Computed values

Compound  Symmetry  Case  Theory  Li vacancy migration barrier along the lowest-energy path (HSE06) [eV]
hexagonal FeLiO2  P6_3mc, no. 186  ion: Li, by: vacancy, directions: 1  HSE06 (on a learned potential's structures, which DFT didn't relax again where its forces were small, with any size correction from that potential's own relaxations, and in HSE06's lattice)  0.19